{"formula": "YScInGa", "sg": "F-43m", "xc": "r²SCAN", "average volume per atom [Å^3/atom]": 23}
{"formula": "Ta3Mo5", "sg": "Im-3m", "xc": "GGA-PBEsol", "Poisson's ratio (Voigt–Reuss–Hill average)": 0.326, "polycrystalline longitudinal sound velocity [km s⁻¹]": 5.447, "transverse sound velocity v_t of the polycrystalline aggregate [km s⁻¹]": 2.769, "θ_D from elastic constants [K]": 366.0}
{"formula": "Sc2GeSi2", "sg": "P4/mbm", "xc": "HSEsol", "calculated energy gap [eV]": 0.0}
{"formula": "NaBaYWO6", "sg": "F-43m", "xc": "B1WC", "calculated energy gap [eV]": 3.8}
{"formula": "MoWO6", "sg": "P-1", "xc": "GGA-PBEsol", "Voigt–Reuss–Hill shear modulus [GPa]": 38.30, "Young's modulus E in the Hill approximation [GPa]": 86.85, "highest phonon frequency at q = 0 for the cell used in the calculation [cm^-1]": 1034, "mixing energy relative to WO3 and MoO3 in the P21/c structure [meV/atom]": 5.767, "Poisson's ratio (Voigt–Reuss–Hill average)": 0.134, "polycrystalline longitudinal sound velocity [km s⁻¹]": 3.955}
{"formula": "K4PdP2S8", "sg": "P-1", "xc": "B3LYP", "lowest optical phonon frequency at Γ (imaginary shown as negative) [cm^-1]": 44.24}
{"formula": "WCu4Al3", "sg": "P4/mmm", "xc": "HSE12+SOC", "remark": "doubtful: it relaxed to a cell whose proportions differ from the given one's by over 8%", "average volume per atom [Å^3/atom]": 13}
{"formula": "K2NaIrH6", "sg": "Fm-3m", "case": "under biaxial strain of +0.8% in the (110) plane", "xc": "LDA", "E_strain [meV/atom]": 0.285, "average in-plane stress (σ_xx + σ_yy)/2 (tensile > 0) [GPa]": 0.604}